Simulation summary

clean (100) surface of silicon with p(2×2) ordering of buckled dimers, surface Si atom (bonded to 3 Si, and to Si of the adsorbate; 0.4 Å below the adsorbate-free surface's top heavy atom) beside reacted SiH2I2 (split into H2ISi (on Si) and I (on Si)), coverage 0.85 × 10¹⁴ cm⁻² by r²SCAN+rVV10 (remark: other products may be lower) -> minimum Si–Si bond length 2.35 Å, longest Si–Si bond 2.41 Å, silicon–silicon bond length to the adsorbed species 2.34 Å
pristine C54 TiSi2(001), surface Si atom (bonded to 2 Si and 4 Ti, and to W of the adsorbate; 0.2 Å below the adsorbate-free surface's top heavy atom; one of 2 alike) beside intact adsorbed WF6, coverage 0.64 × 10¹⁴ cm⁻² by r²SCAN+rVV10 (remark: the thin slab distorts; the surface is metastable, as it has a lower form; at best metastable, as a reacted form is lower) -> minimum Si–Si bond length 2.41 Å, longest Si–Si bond 2.57 Å, distance from Si to its nearest bonded Ti neighbour 2.51 Å, Si-Ti bond length (max) 2.81 Å, Si–W bond length to the adsorbate 2.55 Å